| Compound | Space group | Theory | Remark | Total magnetic moment per atom [μB/atom] |
|---|---|---|---|---|
| 2H delafossite AuAlO2 | - | r²SCANh | - | 0.00 |
| wolframite InTaO4 | - | hybrid DFT (HSE06) | - | 0.00 |
| Eu(PF6)Cl | P63/mmc | r²SCAN+rVV10 | the magnetic order is undecided | 0.78 |
| SrAlTaO5 | Cmme | hybrid DFT (HSE06) | - | 0.00 |
| ErRhTe | F-43m | DFT (PBE) | 4f moments left out | 0.00 |
| CeRu2Al | Fm-3m | DFT (r2SCAN) | - | 0.00 |
| SrZnO2 | Pnma | DFT (r2SCAN) | - | 0.00 |
| HfAsPS2 | P3m1 | r²SCAN+rVV10 | - | 0.00 |
| MnAlSi | F222 | DFT (PBE) | - | 0.00 |
| WBeB2 | Cmcm | DFT (r2SCAN) | - | 0.00 |
| VCo5Pt2 | Amm2 | DFT (r2SCAN) | - | 0.91 |
| CsSrYBr6 | Pc | r²SCAN+rVV10 | - | 0.00 |